{"formula": "monoclinic (P21/c) ZrO2 with La on 12.5% of the cation sites and compensating vacancies on 3.12% of the O sites, with the dopants clustered on neighbouring sites", "case": "fully relaxed Zr28La4O62 supercell", "xc": "HSE", "remark": "not checked against measurements; a more distorted form of the stress-free monoclinic phase is lower", "shortest edge of the pseudocubic cell [Å]": 5.215, "middle edge of the pseudocubic cell [Å]": 5.234, "longest edge of the pseudocubic cell [Å]": 5.402}
{"formula": "polar orthorhombic (Pca21) ZrO2 with Sr on 3.12% of the cation sites and compensating vacancies on 1.56% of the O sites", "case": "clamped to the polar phase's (111) plane at +1% biaxial strain, in its own lowest orientation, one quasi-random Zr31SrO63 cell", "xc": "GGA-PBEsol", "remark": "not checked against measurements", "shortest edge of the pseudocubic cell [Å]": 5.076, "middle edge of the pseudocubic cell [Å]": 5.109, "longest edge of the pseudocubic cell [Å]": 5.288}
{"formula": "monoclinic (P21/c) Hf0.5Zr0.5O2 with Y on 12.5% of the cation sites and Nb on 12.5% of the cation sites", "case": "stress-free, one quasi-random Hf12Zr12Y4Nb4O64 cell", "xc": "LDA", "remark": "not checked against measurements", "shortest edge of the pseudocubic cell [Å]": 5.078, "middle edge of the pseudocubic cell [Å]": 5.182, "longest edge of the pseudocubic cell [Å]": 5.229}
{"formula": "vacancy-compensated Lu-doped Hf0.5Zr0.5O2 (monoclinic, P21/c) with 6.25% Lu on cation sites and 1.56% vacancies on O sites", "case": "on a (001) polar-phase template at -2% epitaxial strain, in its own energetically favored orientation, one Hf15Zr15Lu2O63 quasirandom configuration", "xc": "GGA-PBEsol", "remark": "not checked against measurements", "shortest edge of the pseudocubic cell [Å]": 4.944, "middle edge of the pseudocubic cell [Å]": 5.143, "longest edge of the pseudocubic cell [Å]": 5.372}
{"formula": "P42/nmc-phase Hf0.5Zr0.5O2 whose cation sites are 18.8% Ga and whose O sites are 4.69% vacant, the vacancies compensating the dopant", "case": "fully relaxed, single Hf13Zr13Ga6O61 SQS", "xc": "HSE", "remark": "not checked against measurements; the tetragonal cell is distorted, and is tetragonal only on average", "shortest edge of the pseudocubic cell [Å]": 5.034, "middle edge of the pseudocubic cell [Å]": 5.080, "longest edge of the pseudocubic cell [Å]": 5.185}
{"formula": "monoclinic (P21/c) HfO2 with Lu on 3.12% of the cation sites and Ta on 3.12% of the cation sites", "case": "stress-free, one quasi-random Hf30LuTaO64 cell", "xc": "r²SCAN+rVV10", "remark": "not checked against measurements", "shortest edge of the pseudocubic cell [Å]": 5.092, "middle edge of the pseudocubic cell [Å]": 5.186, "longest edge of the pseudocubic cell [Å]": 5.260}
{"formula": "tetragonal P42/nmc Hf0.5Zr0.5O2 with Sc and Nb substituting 12.5% and 12.5% of the cations, respectively", "case": "fully relaxed, single Hf12Zr12Sc4Nb4O64 SQS", "xc": "r²SCAN+rVV10", "remark": "not checked against measurements", "shortest edge of the pseudocubic cell [Å]": 5.047, "middle edge of the pseudocubic cell [Å]": 5.059, "longest edge of the pseudocubic cell [Å]": 5.181}
{"formula": "tetragonal (P42/nmc) ZrO2 doped with Sn on 6.25% of the cation sites, plus uncompensated vacancies on 1.56% of the O sites", "case": "fully relaxed, single Zr30Sn2O63 SQS", "xc": "r²SCAN", "remark": "not checked against measurements", "shortest edge of the pseudocubic cell [Å]": 5.096, "middle edge of the pseudocubic cell [Å]": 5.096, "longest edge of the pseudocubic cell [Å]": 5.246}
{"formula": "silicon-doped Hf0.5Zr0.5O2, antipolar orthorhombic phase (Pbca), dopant concentration 6.25% of cation sites", "case": "on a (111) polar-phase template at -3% epitaxial strain, in its own energetically favored orientation, one Hf15Zr15Si2O64 quasirandom configuration", "xc": "GGA-PBEsol", "remark": "not checked against measurements", "shortest edge of the pseudocubic cell [Å]": 4.949, "middle edge of the pseudocubic cell [Å]": 5.003, "longest edge of the pseudocubic cell [Å]": 5.157}
{"formula": "vacancy-compensated Al-doped ZrO2 (monoclinic, P21/c) with 6.25% Al on cation sites and 1.56% vacancies on O sites", "case": "on a (001) polar-phase template at 0% epitaxial strain, in its own energetically favored orientation, one Zr30Al2O63 quasirandom configuration", "xc": "r²SCAN+rVV10", "remark": "not checked against measurements", "shortest edge of the pseudocubic cell [Å]": 5.044, "middle edge of the pseudocubic cell [Å]": 5.257, "longest edge of the pseudocubic cell [Å]": 5.281}
{"formula": "vacancy-compensated Al-doped HfO2 (monoclinic, P21/c) with 12.5% Al on cation sites and 3.12% vacancies on O sites", "case": "fully relaxed, single Hf28Al4O62 SQS", "xc": "HSE", "remark": "not checked against measurements", "shortest edge of the pseudocubic cell [Å]": 5.064, "middle edge of the pseudocubic cell [Å]": 5.132, "longest edge of the pseudocubic cell [Å]": 5.259}
{"formula": "(Lu, Nb) co-doped monoclinic ZrO2 (P21/c) with 12.5% Lu and 12.5% Nb on the cation sites", "case": "fully relaxed, single Zr24Lu4Nb4O64 SQS", "xc": "GGA-PBEsol", "remark": "not checked against measurements", "shortest edge of the pseudocubic cell [Å]": 5.124, "middle edge of the pseudocubic cell [Å]": 5.211, "longest edge of the pseudocubic cell [Å]": 5.293}
{"formula": "Ce-doped monoclinic ZrO2 (P21/c) with 6.25% of cation sites substituted", "case": "on a (111) polar-phase template at -3% epitaxial strain, in its own energetically favored orientation, one Zr30Ce2O64 quasirandom configuration", "xc": "LDA", "remark": "not checked against measurements", "shortest edge of the pseudocubic cell [Å]": 5.074, "middle edge of the pseudocubic cell [Å]": 5.105, "longest edge of the pseudocubic cell [Å]": 5.200}
{"formula": "Te-doped monoclinic HfO2 (P21/c) with 12.5% of cation sites substituted", "case": "fully relaxed, single Hf28Te4O64 SQS", "xc": "r²SCAN", "remark": "not checked against measurements", "shortest edge of the pseudocubic cell [Å]": 5.161, "middle edge of the pseudocubic cell [Å]": 5.184, "longest edge of the pseudocubic cell [Å]": 5.366}
{"formula": "Al-doped polar orthorhombic HfO2 (Pca2₁) with Al on 6.25% of cation sites and charge-compensating vacancies on 1.56% of O sites", "case": "on a (111) polar-phase template at -1% epitaxial strain, in its own energetically favored orientation, one Hf30Al2O63 quasirandom configuration", "xc": "GGA-PBEsol", "remark": "not checked against measurements", "shortest edge of the pseudocubic cell [Å]": 4.989, "middle edge of the pseudocubic cell [Å]": 5.006, "longest edge of the pseudocubic cell [Å]": 5.197}
{"formula": "monoclinic (P21/c) Hf0.5Zr0.5O2 with Sc on 12.5% of the cation sites and compensating vacancies on 3.12% of the O sites", "case": "stress-free, one quasi-random Hf14Zr14Sc4O62 cell", "xc": "r²SCAN+rVV10", "remark": "not checked against measurements", "shortest edge of the pseudocubic cell [Å]": 5.131, "middle edge of the pseudocubic cell [Å]": 5.181, "longest edge of the pseudocubic cell [Å]": 5.279}